Calculated properties

| formula | symmetry | case | method | result |
|---|---|---|---|---|
| InSO3H | P-1 | - | HSE | onset energy of strong light absorption (abs. coeff. 10/μm) 4.911 eV; R(589 nm) 9.730 %; n(589 nm) 1.907; k (589 nm) 0.000; n(193 nm) 2.271; k (193 nm) 0.522 |
| RbTlSc2Se4 | P-6m2, #187 | keeping the RbTlSc2S4 lattice | HSE | mean nearest-neighbour (NN) spacing 2.788 angstrom; mean Se-site bond distance (CN = 3) 2.662 angstrom |
| L12 Pt3In | Pm-3m | +1.6% uniaxial strain along [110] | MS2 | electronic density of states near the Fermi level (within about 0.2 eV) 0.723 states/eV per atom; mean carrier speed at the Fermi energy 4.028 10⁵ m/s; E(ε) − E(0) 2.740 meV atom⁻¹; applied uniaxial stress (σ > 0 for tension) 3.180 GPa |
| Pb3As2O8 | C2/m, #12 | - | HSE | theoretical smallest direct gap 4.548 eV |
| Ga3Al3As4Sb2 | P3m1, #156 | - | GGA-PBEsol | V/N 25 A^3/atom |
| CrCo4Ga3 | P4/mmm | - | GGA-PBEsol | length of lattice vector a 2.841 angstrom; unit cell dimension c 11.29 angstrom; crystallographic density Dx 9.057 g cm⁻³; mean nearest-neighbour (NN) spacing 2.446 angstrom |
| MoTaSeTe3 | P3m1 | - | rVV10 | V/N 26 A^3/atom |
| InGa2N2Sb | P3m1, #156 | keeping the InAl2N2Sb lattice | MS-B86bl | electronic density of states near the Fermi level (within about 0.2 eV) 0.189 states/eV per atom |
| BeGa2Te4 | I-4, #82 | -1% (001) biaxial strain | HSE | theoretical smallest direct gap 1.909 eV; hole eff. mass (directional harmonic avg.) 0.260 m_e; E(ε) − E(0) 1.369 meV atom⁻¹; mean in-plane stress σ∥ (positive = tensile) -0.732 GPa |
| Co7Sn | Fm-3m, #225 | - | LAK | magnetization M 1.5 μB/atom |
| MgY2Ni9 | R3m | +1.5% biaxial strain in the (10-10) plane | r²SCAN | magnetization M 0.2 μB/atom |
| HgPbTe2 | P-4m2, #115 | - | HSE | theoretical smallest direct gap 1.352 eV; hole eff. mass (directional harmonic avg.) 0.456 m_e |